Simulation summary

[r2SCAN] orthorhombic Hf2Zr2Co2In5 (space group Pbam): rigidity modulus = 47 GPa, E = 122 GPa
[r2SCAN] hexagonal LiAg3Au3(0001) slab (space group P6_3/m): WF = 4.48 eV
[r²SCAN+U] triclinic Fe4Ti2O9 (space group P1), element: O, face: (1 -1 0): energy to create one oxygen vacancy on a crystal facet = 2.79 eV
[r2SCAN] trigonal ScNi2In2(10-10) slab (space group P-3m1), ISPIN = 1: surface energy σ = 1.34 J/m^2
[r2SCAN] Sc10Ge3Te3 (space group P-62m): magnetization M = 0.20 Bohr magnetons per atom
[HSE06] monoclinic Rb2Sn3Br8 (space group C2/m): theoretical E_g^dir = 3.38 eV
[r²SCAN+U] triclinic ordered Ca3FeAlZr1.75Ti0.25SiO12 (space group P1): ΔE_f = -3.33 eV/atom
[r2SCAN] Ti5Sn3 (space group P63/mcm): B_0 = 114 GPa